First-principles data

Formula  Symmetry  System  Method  Remark  Result
silicon carbide  F-43m, no. 216  Si-site Nb in the core of the 90° Si-core Shockley partial, Burgers vector 1/6⟨112⟩, line along ⟨110⟩, glide plane (111), core structure: glide set, with the double-period reconstruction, one defect per 12.3 Å of line  HSE06 on r²SCAN geometries  the same calculation in r2SCAN missed its lab check in Si  segregation energy to the dislocation with E_F at VBM + 0.64 eV, sign chosen so that positive means attraction 0.91 eV; segregation energy to the dislocation with E_F at VBM + 2.23 eV, sign chosen so that positive means attraction 1.46 eV
silicon  Fd-3m, no. 227  Li interstitial at the interstitial-type Frank partial dislocation, Burgers vector 1/3⟨111⟩, line along ⟨110⟩, fault plane (111), core structure: 5/7 ring, with every atom fourfold, one defect per 15.4 Å of line  HSE06 on r²SCAN geometries  the same calculation in r2SCAN missed its lab check  segregation energy to the dislocation with E_F at VBM + 0.19 eV, sign chosen so that positive means attraction 0.29 eV; segregation energy to the dislocation with E_F at VBM + 0.8 eV, sign chosen so that positive means attraction 0.29 eV